Calculated properties

compound, symmetry, system, theory, remark, result
"amorphous multicomponent oxide with In, Ga and Zn cations in a mole ratio of 1:1:2", -, "Ga atom (neighbours O at 1.83, 1.91, 1.99, 2.03 and 2.20 Å; nearest metal Zn at 2.98 Å; 2.49 Å from the defect) at an O vacancy (charge +2; the missing O was bonded to 1 In, 1 Ga and 2 Zn; nearest metals Zn at 1.7 Å, In at 2.3 Å, Ga at 2.5 Å, Zn at 3.1 Å and Zn at 3.3 Å)", HSE06 on r2SCAN geometries, such values missed their lab check; a learned potential made the glass; includes a lasting rearrangement of the glass, quadrupole coupling C_Q of ⁷¹Ga -28.2 MHz; field-gradient asymmetry η 0.35
amorphous Si2N2O, -, "reaction Si-O + H2O → Si-OH + H-O of one molecule with one Si-O bond, at one 1.64 Å bond picked as typical, with the attacked Si bonded to 1 O and 3 N, and the leaving O to 2 Si at an angle of 128° to the bond", r2SCAN on r2SCAN+rVV10 geometries, not checked against measurements; a learned potential made the glass, energy of the molecule beside the bond before it reacts (relative to the free gas and the empty glass) 0.06 eV
gaseous SiH3CH2SiH2Me, -, "name: 1,3-disilabutane", ωB97M-V//ωB97X-D3(BJ), -, change in the cation's energy on relaxing from the neutral's geometry -1.01 eV
a-In-Zn-O (cation ratio In:Zn = 1:1), -, "O atom (bonded to 2 In and 2 Zn; 2.99 Å from the defect) at interstitial H (charge -1; as H on metal; nearest metals Zn at 1.7 Å, Zn at 1.8 Å, In at 2.2 Å, Zn at 3.3 Å and Zn at 3.3 Å)", HSE06 on r2SCAN geometries, such values missed their lab check; a learned potential made the glass; usually not the lowest form at this charge; includes a lasting rearrangement of the glass, quadrupole coupling C_Q of ¹⁷O 2.95 MHz
oxygen interstitial (O_i) in amorphous Ga-Zn oxide with Ga:Zn = 1:5, -, "site hosting a peroxo group at defect charge 0, each O bound to two Zn (1.93, 2.08 Å for one and 1.94, 1.98 Å for the other), Fermi level at the bottom of the conduction band, with respect to 1/2 O2", DFT-r2SCAN, "a learned potential made the glass; not checked against measurements, and a related check on crystals missed; one site in one model", formation energy (charge 0) 0.71 eV
a-In-Ga-O (cation ratio In:Ga = 1:2), -, "O atom (bonded to 1 In and 2 Ga; 3.19 Å from the defect) at an O vacancy (charge +2; the missing O was bonded to 1 In and 2 Ga; nearest metals Ga at 2.1 Å, In at 2.1 Å, Ga at 2.2 Å, Ga at 2.6 Å and Ga at 3.4 Å)", HSE06 on r2SCAN geometries, such values missed their lab check; a learned potential made the glass; includes a lasting rearrangement of the glass, quadrupole coupling C_Q of ¹⁷O 4.66 MHz
SiO2, P3121, "α-quartz structure, in biaxial tension in (11-20), equal strains in the plane, free along its normal", DFT-PBEsol, "past the peak, where the crystal may have given way; past the first instability in r2SCAN", mean in-plane true stress (at 26.5% biaxial strain) 37.1 GPa
gas-phase reaction Hf(CH3)2Cp2 + SiF(OSiH3)3 → Hf(CH3)Cp2F + Si(CH3)(OSiH3)3, -, second reactant: a molecular model of a fluoride; surface modeled: silica, PBE0-D3(BJ)//ωB97X-D3(BJ), not checked against measurements, reaction enthalpy at 298 K -74.8 kJ/mol
Al(CH3)3Cl(ads) → Al(CH3)2Cl(ads) + CH3(ads) on Rh(211), -, -, harmonic transition-state theory on rev-vdW-DF2, this method missed its lab check on barriers; a pose with a barely broken bond is lower, log10 of the forward rate constant in s⁻¹ (200 °C) 12.4; log10 of the forward rate constant in s⁻¹ (300 °C) 12.6; log10 of the forward rate constant in s⁻¹ (400 °C) 12.7
GePdZr, "Pnma, no. 62", "r²SCAN geometry, b < a < c setting", r2SCAN + SOC, "its Fermi surface is small, so slight doping could change this greatly", ballistic conductance per area (across the (001) plane) 0.0342 ×10¹⁵ S/m²; ballistic conductance per area (across the (100) plane) 0.0344 ×10¹⁵ S/m²; ballistic conductance per area (across the (010) plane) 0.0490 ×10¹⁵ S/m²; ballistic conductance per area (across the (110) plane) 0.0470 ×10¹⁵ S/m²; ballistic conductance per area (across the (101) plane) 0.0347 ×10¹⁵ S/m²; ballistic conductance per area (across the (011) plane) 0.0463 ×10¹⁵ S/m²
wurtzite GaN, -, (0001) film at 0% biaxial strain, DFT-r2SCAN, the same calculation in r2SCAN+rVV10 missed its lab check, optical permittivity perpendicular to c 5.37; optical permittivity along c 5.53
HfO2, "Pca21, no. 29", "Cu incorporated on the Hf sublattice, atoms exchanged with reservoirs of the pure elements", r2SCAN with HSE06 band edges, not checked against measurements, formation energy with Fermi level in mid gap 9.03 eV; most stable charge with Fermi level in mid gap -2 e
Ir, "Fm-3m, no. 225", "unsupported (111) film with a thickness of 1.11 nm, made, slab of 5 atomic layers, ordered N adlayer (7.8 atoms/nm²) on the top surface", DFT-r2SCAN, this method missed its lab check on elements' work functions; the adsorbed layer is unstable against desorbing as molecules, work function (mean of the top and bottom faces) 5.90 eV
K atom added to borophosphosilicate glass (3 B : 2 P : 14 Si), -, "charge state +1, ground-state site in each structural model, averaged over models", DFT-r2SCAN, this method missed its lab check; the glass is a bond-switching model, distance from K to its nearest atom 2.54 Å
a C vacancy near the interface of SiO2 on 4H-SiC(11-20), -, "2.2 Å into the 4H-SiC from interface 2, at a site bonded to 4 Si, Fermi level at the VBM of 4H-SiC, against graphite", DFT-r2SCAN, one site in one model; the defect moves or rebonds away from this site; a charge may be bound only by the small cell; not checked against measurements, formation energy (charge -1) 4.79 eV
clean Ru(0001), -, "reaction HfCl4 → HfCl3* + Cl* at a full inhibitor layer of ethanol (bound by EtOH → C2H5O* + ½ H2; 5.7 per nm²), less one molecule per cell,, simulation cell cross-section 1.57 nm²", r2SCAN+rVV10, "an unconfirmed saddle; the inhibitors move aside, over an unknown barrier", Bader charge of the reacting Hf atom at the transition state 2.35 e; Bader charge of the reacting Cl atom at the transition state -0.57 e
CNH bound to the Si-terminated (210) face of HfSi (unit cell with b < c < a), -, -, RPBE//rev-vdW-DF2, the same calculation in rev-vdW-DF2 missed its lab check, "formation energy (against CH4(g), NH3(g) and H2(g)) 2.42 eV"
"amorphous multicomponent oxide with In, Ga and Zn cations in a mole ratio of 4:2:3", -, O atom (of those within 4 Å) whose 1s level changes most at an O vacancy (charge +2), r2SCAN with a full core hole, such values missed their lab check; a learned potential made the glass; some sites aren't minima in HSE06; some sites include a lasting rearrangement of the glass, "centroid of the O K-edge absorption (over 528 to 548 eV, with 1 eV broadening, calibrated to ZnO's measured peak, highest of 16 sites) 539.00 eV; scatter (1σ) of the centroid of the O K-edge absorption (over 16 sites) 0.32 eV; shift of the onset of the O K-edge absorption (relative to the same atom without the defect, mean over 16 sites) -0.06 eV; shift of the onset of the O K-edge absorption (relative to the same atom without the defect, lowest of 16 sites) -0.89 eV; shift of the onset of the O K-edge absorption (relative to the same atom without the defect, highest of 16 sites) 0.83 eV; scatter (1σ) of the shift of the onset of the O K-edge absorption (over 16 sites) 0.45 eV"
isolated neutral Be–Ga atom pair, -, "lowest-energy electronic solution found, vs. two non-interacting atoms", scalar-relativistic MP2, not checked against measurements, interaction energy (1.4 Å apart) 5.658 eV; interaction energy (1.5 Å apart) 3.716 eV; interaction energy (1.6 Å apart) 2.388 eV; interaction energy (1.8 Å apart) 0.976 eV; interaction energy (2 Å apart) 0.264 eV; interaction energy (2.2 Å apart) -0.111 eV
gas-phase ion-pair formation e⁻ + Hf(NHMe)(OMe)3 → Hf(NHMe)(OMe)2⁺ + OCH3⁻ + e⁻, -, -, ωB97M-V//ωB97X-D3(BJ), not checked against measurements, thermochemical threshold energy at 0 K 9.38 eV
GaInO4Zn, "R3m, no. 160", "As incorporated on the Zn sublattice, ordered cell, defect charge +3, defect density 1e20 cm⁻³, scattering by free carriers not included", PBEsol (partly with r2SCAN force constants) + T-matrix and Boltzmann transport, "the same calculation in r2SCAN missed its lab check on dopants that give free carriers; the real, disordered material conducts heat much less well", mean phonon-defect scattering rate from the mass change alone (0.5 THz) 0.00012 ns⁻¹; mean phonon-defect scattering rate from the mass change alone (1 THz) 0.0021 ns⁻¹; mean phonon-defect scattering rate from the mass change alone (1.5 THz) 0.012 ns⁻¹; mean phonon-defect scattering rate from the mass change alone (2 THz) 0.063 ns⁻¹; mean phonon-defect scattering rate from the mass change alone (3 THz) 1.2 ns⁻¹; mean phonon-defect scattering rate from the mass change alone (4 THz) 3.6 ns⁻¹
rutile O2Sn, -, "N incorporated on the O sublattice, charge +3, spin 1, about C1 symmetry, nucleus: N with 1 O at 1.27 Å and 1 Sn at 2.22 Å, part of the defect and with the most spin", DFT-HSE06, this charge is never the stable one, isotropic ¹⁴N hyperfine coupling a 29.2 MHz; axial ¹⁴N hyperfine coupling b (A∥ = a + 2b) -18.3 MHz; quadrupole coupling eQVzz/h of ¹⁴N 1.89 MHz; field-gradient asymmetry η 0.52; net spin on the atom (in its Voronoi cell) 1.255 electrons; net s spin on the atom (in its PAW sphere) 0.036 electrons
"F-doped amorphous In-Zn-O (one F_O, In:Zn = 1:2)", -, "where the host O had one 1.99 Å bond to Zn and three bonds to In of 2.17, 2.19 and 2.35 Å", DFT-HSE06, a learned potential made the glass; not checked against measurements; one site in one model, "reaction energy of filling the O vacancy (negative if favourable) (from ½F2, charge 0 when empty and +1 when filled, Fermi level at the conduction band minimum) -5.36 eV; reaction energy of filling the O vacancy (negative if favourable) (from ½F2, charge +2 when empty and +1 when filled, Fermi level at the conduction band minimum) -4.34 eV"
diamond cubic Si, Fd-3m, "B on Si's site next to interstitial Fe, charge 0, spin 3/2, about C3v symmetry, nucleus: B with 4 Si at 2.07 to 2.13 Å and 1 Fe at 2.26 Å, part of the defect, 2.26 Å from the atom with the most spin", DD-PBE0 on HSE06 geometries, -, isotropic ¹¹B hyperfine coupling a -3.87 MHz; axial ¹¹B hyperfine coupling b (A∥ = a + 2b) 0.88 MHz; quadrupole coupling eQVzz/h of ¹¹B -0.35 MHz; net spin on the atom (in its Voronoi cell) 0.039 electrons